Calculated properties

Compound, Symmetry, Case, Theory, Remark, Result
Si vacancy with added H near the interface of SiO2 on 4H-SiC(11-20), -, Δz = 2.3 Å into 4H-SiC from interface 1, DFT (r2SCAN), one site in one model; the defect moves or rebonds away from this site; its rebonding leaves an atom further out short of a bond; the passivant doesn't stay bonded at the defect; its depth differs with its charge; not checked against measurements, "binding energy of H relative to a free H atom (positive if bound), charge state +2 before and after binding 3.10 eV; binding energy of H relative to a free H atom (positive if bound), charge state +1 before and after binding 3.62 eV; binding energy of H relative to the gas-phase atom (Fermi energy at the valence-band maximum of 4H-SiC, positive if favourable) 3.10 eV; energy cost of removing the bound H as a free atom with E_F at mid-gap of 4H-SiC 3.70 eV"
gas-phase dissociation Ti(NHtBu)(OMe)3⁺ → Ti(OMe)3⁺ + NHtBu, -, -, ωB97M-V//ωB97X-D3(BJ), not checked against measurements, dissociation energy at 0 K 2.55 eV
cubic scandium nitride (ScN), "Fm-3m, #225", "sheared along [110] on (001), cell otherwise free to relax", DFT (r2SCAN), past the first instability in r2SCAN, shear component of the Cauchy stress at an imposed shear strain of 21% 28.9 GPa; shear component of the Cauchy stress at an imposed shear strain of 24.5% 29.9 GPa; shear component of the Cauchy stress at an imposed shear strain of 28% 29.4 GPa; shear component of the Cauchy stress at an imposed shear strain of 31.5% 27.8 GPa
cubic trinickel silicide (Ni3Si), "Pm-3m, #221", "tungsten diffusion by exchange with a vacancy, occupying the Ni lattice site, associated with a missing Ni atom", DFT (r2SCAN), -, "Q_B(W, TS) from Bader charge analysis 0.72 e; W magnetic moment at the saddle point 0 μ_B; saddle-point relaxation volume 6.2 Å³; shortest W–Ni separation in the transition-state geometry 2.42 Å; shortest W–Si separation in the transition-state geometry 2.62 Å"
Mo(110) with no preadsorbed species, -, "band of the bend of SiH bonded to four Mo (2 modes per cell) at the reacting site after the step SiH2* → SiH* + H* (earlier: SiH4 dissociates at its bond to H, then the fragment gives H to the face), 1.1 nm² supercell", DFT (PBEsol), such values missed their lab check in r2SCAN+rVV10; the product may have lower forms, harmonic band position averaged over modes with intensities as weights 448 cm-1
baddeleyite-type hafnia, -, "zirconium–vacancy defect pair (ZrHf–VO), charge -1, spin 1/2, on the O site with 4 Hf at a mean 2.20 Å, about C1 symmetry, nucleus: O with 2 Hf at 2.00 to 2.08 Å and 1 Zr at 2.12 Å, 2.12 Å from the atom with the most spin", PBEsol on HSE06 geometries, -, ¹⁷O Fermi contact term 0.57 MHz; anisotropic ¹⁷O hyperfine coupling constant b (A∥ = a + 2b) -2.89 MHz; ¹⁷O NQCC 0.62 MHz; net unpaired spin inside the atomic Voronoi polyhedron 0.047 electrons
interstitial Cu near the interface of Si4O5N2 on Si(001), -, "0.0 Å into the Si from interface 2, bonded to 1 H + 1 N + 1 O + 2 Si at charge +1", hybrid DFT (HSE06), one site in one model; shallow levels aren't counted, thermodynamically stable charge state across the entire band gap of Si 1 e
"parallel bilayer MoSi2N4, stacking halfway between AbBcBbA BcCaCcB and AbBcBbA CaAbAaC (sites lettered from the bottom, anions in capitals)", -, "under a normal load of 1 GPa, stacking sequence read from the bottom, uppercase = anion", optB86b-vdW, not checked against measurements, energy (enthalpy) relative to AbBcBbA BcCaCcB stacking 15.17 meV per unit cell; spacing of the atomic planes bounding the van der Waals gap 2.971 Å
beryllium diffusion along the coincidence-site-lattice interface between rhodium (111) and titanium-terminated TiN(111), -, "16:13 surface unit cells, twist angle 13.9°, in-plane strain in TiN of -0.4% and -0.4%", DFT (r2SCAN), this method missed its lab check; an idealized interface, energy of substitutional Be relative to the lowest-energy Be configuration there 0.00 eV; energy of interstitial or interstitialcy Be above the most favourable Be configuration there 1.03 eV
Zn on Hf's site near the interface of amorphous HfO2 on amorphous InGaZn4O7, -, "1.0 Å into the amorphous HfO2 from interface 2, at a site bonded to 7 O", hybrid DFT (HSE06), one site in one model, "total spin magnetic moment (q = -1) 1 μ_B; length of the shortest bond formed by the Zn atom, with O, charge state -1 1.973 Å; IAO charge of the Zn atom, charge state -1 1.52 e; Hirshfeld spin moment of the O atom carrying the most spin, charge state -1 0.50 μ_B"
"Ge(100)-(2×1), with one H on each dimer atom", -, "etch step (*Ge)2(*GeH)GeBr + HCl(g) → (*Ge)2GeBrCl + *GeH2 (HCl breaking the Ge-Ge dimer bond), 1.28 nm² cell", transition-state theory on rev-vdW-DF2//r²SCAN+rVV10, r2SCAN+rVV10 missed its lab check on barriers; a lower path may exist, "decadic logarithm of the barrier-crossing frequency per vacant site in s⁻¹ from the gas at 1 Torr and 25 °C -14.7; decadic logarithm of the barrier-crossing frequency per vacant site in s⁻¹ from the gas at 1 Torr and 250 °C -7.0; decadic logarithm of the barrier-crossing frequency per vacant site in s⁻¹ from the gas at 1 Torr and 600 °C -2.8; log10 of the forward rate constant (s⁻¹) at 25 °C, starting from the adsorbed reactant -9.5; log10 of the forward rate constant (s⁻¹) at 250 °C, starting from the adsorbed reactant -0.2; log10 of the forward rate constant (s⁻¹) at 600 °C, starting from the adsorbed reactant 4.8"
interstitial O2 molecule in amorphous In-Ga-Zn oxide (In:Ga:Zn = 5:1:6), -, "at a void-edge site hosting molecular O2 (S = 1) at q = 0, one O coordinated to Zn at 2.32 Å and the other to no metal", HISS, "a learned potential made the glass; not checked against measurements, and a related check on crystals missed; one site in one model; includes a lasting rearrangement of the glass", (2-/-) CTL below the CBM 0.71 eV
"Ge/Ti-codoped ZrO2 in the antipolar Pbca phase, 3.12 cation% Ge and 3.12 cation% Ti", -, "relaxed lattice parameters and positions (zero stress), one Zr30GeTiO64 SQS, no configurational averaging", DFT-LDA, not checked against measurements, shortest lattice parameter of the pseudocubic cell 4.972 Å; intermediate pseudocubic lattice constant 5.015 Å; long-axis lattice parameter of the pseudocubic cell 5.187 Å
the reaction SiH3Cl* → SiH2Cl* + H* on Si-terminated tetragonal WSi2(112) precovered with 14.5 Si per nm², -, 1.24 nm² cell, rev-vdW-DF2, this method missed its lab check on clean surfaces' barriers; the surface itself rearranges; the layer rearranges into a lower form than its reference; an adsorbed state may be short-lived; the search may have missed a lower arrangement of the layer, activation energy (E_a) relative to the adsorbed reactant state 0.32 eV
"H_i defect in amorphous Sn-Zn oxide, cation ratio Sn:Zn = 1:2", -, "site-averaged, E_F at the CBM, relative to ½H2", DD-PBE0, "a learned potential made the glass; not checked against measurements; some of its traps are shallow in r2SCAN, and may ionise in a larger cell", "defect formation energy, q = -1 -0.03 eV; defect formation energy for q = -1, with only the hydride counted at q = -1 0.64 eV"
transition state of the gas-phase protolysis V(N(CH3)2)4 + CH3OH → V(N(CH3)2)3(CH3O) + HN(CH3)2, -, reaction path with spin multiplicity 2, ωB97X-D3(BJ), -, breaking vanadium–nitrogen bond distance 2.04 Å; Mayer bond index of the breaking V···N bond 0.73; breaking hydrogen–oxygen bond distance 1.12 Å; Mayer bond index of the breaking H···O bond 0.58; V-O distance (forming bond) 2.22 Å; Mayer bond order of the forming V-O bond 0.40
interstitial N at the coincidence interface of C54 TiSi2(001) with N-terminated wurtzite AlN(000-1), -, "area per solute 0.79 nm², commensurate at 4:9 surface cells, twist angle of 0.1°, in-plane strains of 2.5% and 1.9% in AlN, lattice axes labelled a < b < c", DFT (r2SCAN), "not checked against measurements; an idealized interface, with no sites tried inside the AlN; on the faces it's nearly two separate defects; the fracture surfaces are metastable; may depend strongly on the coverage; the conductor would break within itself first", "E_seg,FS (interstitial site in bulk TiSi2, solute on the TiSi2 fracture surface, negative if favourable) -2.65 eV"
α-quartz silica, -, "vacancy–hydrogen defect pair (V_{O}–H_{i}), total magnetic moment 0 μB for q = +1 and 1 μB for q = 0", HISS, one charge is never the lowest (negative U); this method missed its lab check, (0/+) CTL above the VBM 5.98 eV; (0/+) CTL below the CBM 2.99 eV
N on O's site with added H near the interface of amorphous Al2O3 on amorphous InGaZn4O7, -, 0.3 Å into the amorphous Al2O3 from interface 1, hybrid DFT (HSE06), one site in one model; one charge is only metastable; this method missed its lab check, (0/-1) charge transition level above the VBM of amorphous InGaZn4O7 5.82 eV; (0/-2) charge transition level above the VBM of amorphous InGaZn4O7 3.95 eV
substitutional fluorine impurity (F_O) in amorphous InGaZnO4, -, "threefold O site in the pristine host, with Ga at 1.82 Å and In at 2.10 and 2.11 Å", DD-PBE0, a learned potential made the glass; not checked against measurements; one site in one model, "Fermi level, counted upwards from the conduction band minimum, at which the ion takes two electrons and parts into a neutral O vacancy and a distant ion (charge +1) 0.19 eV"
orthorhombic titanium disilicide (TiSi2), "Fddd, #70", "randomly placed F atoms on Si sites, defect-to-lattice-site ratio 11.9:100, corresponding to 18% of the silicon positions", r²SCAN on PBEsol geometries, the lattice partly rebuilt itself on relaxing, approximate Ti share of the projected DOS at the Fermi level 82 %; approximate Si share of the projected DOS at the Fermi level 16 %; approximate F share of the projected DOS at the Fermi level 3 %
gas-phase dissociative ionization e⁻ + TiCp(OH)2 → TiCp(OH)⁺ + OH + 2 e⁻, -, -, CCSD(T)//ωB97X-D3(BJ), not checked against measurements, thermochemical threshold at 0 K 11.11 eV
"Ca and Zr co-doped wurtzite AlN (8.33% and 8.33% of cation sites, respectively)", -, "(0001) thin film, -2% epitaxial strain, one Al40Ca4Zr4N48 SQS supercell, lowest unconstrained path found for ferroelectric switching of 48 f.u.", r²SCAN+rVV10, -, V/N_cation at the transition state 22.22 Å³; c/a (TS) 1.654; calculated VBM–CBM gap (at the transition state) 2.89 eV
"W(110)-(2×1)-O (θ = 1/2, 3-fold hollow sites)", -, "surface W atom (bonded to 2 O and 10 W, and to O of the adsorbate; 1.1 Å below the adsorbate-free surface's top heavy atom) beside reacted HCOOH (split into CH2O (on W) and O (on W)), at a coverage of 0.88/nm²", r²SCAN on r²SCAN+rVV10 geometries, other products may be lower, "Bader charge on W in the ground state 0.98 e; W Bader charge (core-hole state, incl. hole charge) 0.44 e"
CuAu-I ordered In0.5Ga0.5As, "P-4m2, #115", "silicon dopant on an indium site (SiIn), In and Ga in alternate (001) planes (the real alloy is mostly random), charge +1, D2d symmetry, local vibrational mode: the 2nd highest of 2, 2-fold degenerate", RPBE at r²SCAN's lattice, -, harmonic frequency calculated in the 64-atom host supercell with one k-point 356 cm-1
orthorhombic Ru2Si, "Pnma, #62", "free-standing 0.61 nm diameter [100] nanowire, Ru8Si4 per period, 12 atoms in total", PBEsol on rescaled r²SCAN geometries, this method missed its lab check on elements' work functions, workfunction ϕ 4.64 eV
amorphous In-Zn oxide (In:Zn = 5:1), -, "In atom (neighbours O at 2.15, 2.18, 2.19 and 2.19 Å; H at 1.84 Å; nearest metal Zn at 2.86 Å; 1.84 Å from the defect) at an O vacancy holding one H (charge -1; as H on metal; the missing O was bonded to 4 In; nearest metals In at 1.7 Å, In at 2.4 Å, In at 2.4 Å, In at 2.8 Å and Zn at 3.4 Å)", DFT (r2SCAN), "not checked against measurements; a learned potential made the glass; metals trap two of the electrons, and in HSE06 such forms are almost never as stable as charge +1; without the cell's charged background, about 0.2 eV higher per unit of positive charge; with the core hole its sign may differ", "In 1s binding energy shift in the initial-state approximation, relative to the In mean in the pristine film 0.05 eV; In 1s binding energy shift without final-state effects, relative to the same atom in the absence of the defect 0.04 eV"
rutile germania, "P42/mnm, #136", "interstitial boron atom (B_{i}), direction-averaged, q = +3, n_def = 1e20 cm⁻³, carrier-phonon scattering not included", PBEsol (partly with r²SCAN force constants) + T-matrix and Boltzmann transport, the same calculation in r2SCAN missed its lab check on dopants that give free carriers; the defect's scattering is probably a little low, phonon thermal conductivity at 300 K including only the defect's force-constant perturbation and not its mass 32.7 W/(m·K)
interstitial O near the interfaces of the ZrO2/SiO2/Si(001) structure, -, "2.4 Å into the amorphous SiO2 from interface 3, the second interface of SiO2 with ZrO2, bonded to 2 Si at charge 0, bonded to 2 Si at charge -2", hybrid DFT (HSE06), one site in one model; one charge is only metastable; the defect moves or rebonds away from this site; not converged with the cell's size; this method missed its lab check; includes rebonding, "total mass-weighted displacement, -1/-2 14.5 amu^½ Å"
SiH3CH2CHCH2 on the Co/Si-terminated (110) surface of CoSi2, -, -, detailed balance with unit sticking on rev-vdW-DF2, this method missed its lab check on binding energies, common logarithm of the desorption rate coefficient k_des in s⁻¹ at 200 °C 4.3; common logarithm of the desorption rate coefficient k_des in s⁻¹ at 300 °C 6.7; common logarithm of the desorption rate coefficient k_des in s⁻¹ at 400 °C 8.3
SiH3N(CH3)2* dissociation into SiH2N(CH3)2* and H* on Si-terminated NbSi2(10-12) with 5.2 preadsorbed I atoms per nm², -, 1.53 nm² surface supercell, harmonic transition-state theory on r²SCAN+rVV10//rev-vdW-DF2, "the same calculation in rev-vdW-DF2 missed its lab check on clean surfaces' barriers; the surface itself rearranges; the layer rearranges into a higher form than its reference, and a lower one may exist; any barrier to entering the layer is left out; no saddle, as the path falls straight to the products; may be too fast, as any rise to the separated fragments isn't counted", "common logarithm of the reaction probability per surface collision from the gas phase at 300 °C, layer blocking not included -0.4"
the reaction Mo(N(CH3)2)4* → Mo(N(CH3)2)3* + N(CH3)2* on Si-terminated tetragonal MoSi2(112) precovered with 4.8 H per nm², -, 1.65 nm² cell, RPBE//rev-vdW-DF2, the saddle has no imaginary mode on a rigid slab; the surface itself rearranges, activation energy (E_a) relative to the adsorbed reactant state 0.40 eV